1. non-crystalline InGaZnO₄, O atom (neighbours Zn at 1.94 Å (which has 4 O), Zn at 2.04 Å (4 O), In at 2.16 Å (5 O), In at 2.17 Å (6 O); 3.98 Å from the defect) at an O vacancy (charge 0; the missing O was bonded to 1 In, 1 Ga and 1 Zn; nearest metals Zn at 1.6 Å, Ga at 1.9 Å, In at 1.9 Å, Ga at 2.6 Å and Ga at 3.0 Å): r2SCAN ΔSCF (remark: not checked against measurements; a learned potential made the glass) O 1s XPS binding energy shift vs. the mean over O atoms in the defect-free film -0.76 eV